Computed values

Calculations on strontium palladium antimonide (SrPd5Sb3) in Cmcm with r2SCAN yield a magnetization M of 0.00 μB/atom.

With r2SCAN, we obtain for tetragonal YOF in P4/nmm a magnetization M of 0.00 μB/atom.

With r²SCAN+U, we obtain for Sr15AgCu8O24 in C2 a magnetization M of 0.00 μB/atom.

Calculations on Ag24PS32Sb7 in Cm with r²SCANh yield a magnetization M of 0.00 μB/atom.

With r2SCAN, we obtain for KCu4S4 in P-3m1 a magnetization M of 0.00 μB/atom.

With r2SCAN, we obtain for Al12O24Se2Sr7Ta in P1 (remark: the magnetic order is undecided) a magnetization M of 0.02 μB/atom.

With r²SCAN+rVV10, we obtain for sodium rhenium oxide (Na2ReO3) in P21/m a magnetization M of 0.00 μB/atom.

With B3LYP, we obtain for C12Cd11N24Ti in C2/m (remark: the magnetic order is undecided) a magnetization M of 0.04 μB/atom.